MoRu2Co (P-6m2), (11-20) slab, 6.7 Å film
functional: r2SCAN
E_surf: 2.55 J m⁻²

SrGe2P2 (R-3m)
functional: BEEF-vdW
mean atomic volume: 23.4 Å^3/atom

Hf2MoIn (P4/mmm), (110) slab, 4.8 Å film
functional: PBEsol
E_surf: 1.90 J m⁻²

TaNb2C2 (R-3m), Sc_Nb, 1 in 14
functional: r2SCAN
lattice parameter a: 3.162 angstrom
lattice parameter c: 22.47 angstrom
average bond length at the dopant site (3 nearest neighbors): 2.245 angstrom
per-atom volume change ΔV/V0: 0.612 %

NpOSe (P4/nmm), Cl_Se, 1 in 8
functional: HSE06
remark: doubtful: it includes the strain energy of another functional's geometry
substitution energy: -5.31 eV

1T'-tantalum ditelluride
functional: r2SCAN+SOC
density of states within about 0.4 eV of the Fermi energy: 0.372 states/eV per atom

Ti4Au4AlTl3 (P-43m)
functional: HISS
calculated band-gap energy: 0.74 eV

ordered YOBr0.5I0.5 (P4mm), free-standing 2D crystal, 1 layer
functional: MS0
CBM effective mass: 3.20 m₀

Nb6PtAl (Pm-3)
functional: N12-SX
calculated band-gap energy: 0.00 eV

tau-Co23B6, Li_Co (next to 3 B), 1 in 23
functional: r2SCAN
density of states within about 0.4 eV of the Fermi energy: 0.858 states/eV per atom
near-EF spin polarization: -60.44 %
total spin moment ms of the cell: 33.27 μ_B
maximum spin magnetic moment on a single atom: 2.245 μ_B

Cu3AlTe4 (P-43m), Sn_Al, 1 in 4
functional: r2SCAN-L
density of states within about 0.4 eV of the Fermi energy: 0.513 states/eV per atom

SrAuSi (P-6m2), Cd_Au, 1 in 8
functional: rev-vdW-DF2
density of states within about 0.4 eV of the Fermi energy: 0.505 states/eV per atom

Ni3Cu (P4/mmm), (110) surface, 3.5 Å film
functional: vdW-DF-cx
remark: doubtful: it includes the strain energy of another functional's geometry
E_surf: 2.81 J m⁻²

Ba4Zn4N (I4/mmm)
functional: r2SCAN
lattice parameter a: 7.915 angstrom
lattice parameter c: 8.673 angstrom

Sc6Cu5Zn (Cmmm), W_Sc (next to 7 Cu, 6 Sc and 1 Zn), 1 in 18
functional: r2SCAN+SOC
density of states within about 0.4 eV of the Fermi energy: 0.751 states/eV per atom

LaScZn2 (P4/mmm), Y_La, 1 in 8
functional: r2SCAN+D3(BJ)-ATM
density of states within about 0.4 eV of the Fermi energy: 0.838 states/eV per atom